triclinic NiRh2F12 (No. 2), at 300 K / r2SCAN+U+rVV10 / heat capacity at constant volume (C_v): 2.77 MJ/(m³ K)
orthorhombic Cu2MnSiS4 (No. 31) / r2SCAN and PBEsol+U / highest electromechanical coupling k² in the thickness-shear mode: 1.0 % / maximum effective transverse piezoelectric coefficient e_31,f: 0.29 C/m2 / highest piezoelectric harvester figure of merit: 1.0 GPa
HfFeIrAl (F-43m), electrons / HSE06 + SOC / Seebeck coefficient at 600 K and a carrier concentration of 1e+18 cm⁻³: -774 μV/K / Seebeck coefficient at 600 K and a carrier concentration of 1e+19 cm⁻³: -576 μV/K / Seebeck coefficient at 600 K and a carrier concentration of 1e+20 cm⁻³: -378 μV/K / Seebeck coefficient at 600 K and a carrier concentration of 1e+21 cm⁻³: -185 μV/K
triclinic Gd4Zr3O12 (No. 1) / r2SCAN and HSE06 / highest electromechanical coupling k² in the thickness-shear mode: 2.6 % / maximum effective transverse piezoelectric coefficient e_31,f: 0.80 C/m2 / highest piezoelectric harvester figure of merit: 3.1 GPa
tetragonal Mg30ZnFeO32 (No. 123) / r2SCAN+U / average self-force constant of Mg: 191 N/m / average self-force constant of Zn: 153 N/m / average self-force constant of Fe: 203 N/m / average self-force constant of O: 197 N/m
monoclinic TlAlF4 (No. 15) / HSE06 / optical permittivity ε_opt: 2.69 / index of refraction (n): 1.64 / optical birefringence: 0.108 / below-gap reflectance: 0.059 / electronic polarizability: 7.04 Å³ per formula unit
monoclinic Sr2HoNbO6 (No. 14) / r²SCAN / band center of the strongest IR absorption: 504 cm-1 / absolute infrared intensity of the most intense band: 1330 km/mol / total integrated IR intensity: 12184 km/mol / highest polar longitudinal optical phonon frequency: 707 cm-1
spinel CoRh2S4 / r²SCAN / specific heat (300 K): 0.391 J g⁻¹ K⁻¹